Simulation summary

compound, symmetry, case, functional, remark, result
NiAs-type BiPt, -, (101̄0) facet, r2SCAN meta-GGA, "on (10−10), nearest to Bi and Pt", "r2SCAN activation energy for H₂S dissociation from the gas phase 0.09 eV; dissociation barrier of adsorbed H₂S (r2SCAN) 0.32 eV; H₂S dissociation TS energy (r2SCAN) 0.09 eV; E_ads(dissociated H₂S, adjacent fragments, r2SCAN) -0.44 eV"
hexagonal As₇Ni₆, "P6̄m2, No. 187", (0001) facet, r2SCAN meta-GGA, "on (0001), next to As", "r2SCAN activation energy for H₂S dissociation from the gas phase 0.39 eV; dissociation barrier of adsorbed H₂S (r2SCAN) 0.50 eV; H₂S dissociation TS energy (r2SCAN) 0.39 eV; E_ads(dissociated H₂S, adjacent fragments, r2SCAN) -0.26 eV"
trigonal CoNi₂, "P3̄m1, No. 164", (0001) facet, r2SCAN meta-GGA, "on (0001), with the saddle 0.41 eV below the gas", r2SCAN activation energy for H₂S dissociation from the gas phase 0.00 eV
tetragonal MnPd₂Zn, "I4/mmm, No. 139", (112) facet, r2SCAN meta-GGA, "on (112), with the saddle 0.32 eV below the gas", r2SCAN activation energy for H₂S dissociation from the gas phase 0.00 eV
Ni5As4Te2, P-3m1, (0001) surface, r2SCAN meta-GGA, "on (0001), next to Te", "r2SCAN activation energy for H₂S dissociation from the gas phase 1.85 eV; H₂S dissociation TS energy (r2SCAN) 1.85 eV; E_ads(dissociated H₂S, adjacent fragments, r2SCAN) 1.64 eV"
triclinic Pd₃₀Rh₆Te₂₃, "P1, No. 1", (001) facet, r2SCAN meta-GGA, "on the Pd3RhTe4 side of (001), with the saddle 0.40 eV below the gas", r2SCAN activation energy for H₂S dissociation from the gas phase 0.00 eV
tetragonal Ni₄P₄Y, "P4/mmm, No. 123", (001) facet, r2SCAN meta-GGA, "on (001), nearest to P", r2SCAN activation energy for H₂S dissociation from the gas phase 0.22 eV; dissociation barrier of adsorbed H₂S (r2SCAN) 0.34 eV; H₂S dissociation TS energy (r2SCAN) 0.22 eV
orthorhombic AsPd₃S₃Se₂, "P2₁2₁2₁, No. 19", (100) facet, r2SCAN meta-GGA, "on (100), with the saddle 0.56 eV below the gas", r2SCAN activation energy for H₂S dissociation from the gas phase 0.00 eV
trigonal Pd₃SiTe₅, "P31m, No. 157", (0001) facet, r2SCAN meta-GGA, "on the first side of (0001), with the saddle 0.17 eV below the gas", r2SCAN activation energy for H₂S dissociation from the gas phase 0.00 eV
tetragonal BiMg₂Pt₃, "P4/nmm, No. 129", (001) facet, r2SCAN meta-GGA, "on (001), S nearest to Bi, H to Pt", r2SCAN activation energy for H₂S dissociation from the gas phase 0.78 eV; dissociation barrier of adsorbed H₂S (r2SCAN) 0.89 eV; H₂S dissociation TS energy (r2SCAN) 0.78 eV
cubic Co₃Ni, "Pm3̄m, No. 221", (111) facet, "the study of a molecule's splitting in DFT (r2SCAN, on a path from the gas that only a learned potential relaxed)", on (111), r2SCAN activation energy for H₂S dissociation from the gas phase 0.00 eV
tetragonal Ni₄PbTa, "P4/nmm, No. 129", (001) facet, r2SCAN meta-GGA, "on (001), next to Pb", "r2SCAN activation energy for H₂S dissociation from the gas phase 1.35 eV; dissociation barrier of adsorbed H₂S (r2SCAN) 1.46 eV; H₂S dissociation TS energy (r2SCAN) 1.35 eV; E_ads(dissociated H₂S, adjacent fragments, r2SCAN) 1.29 eV"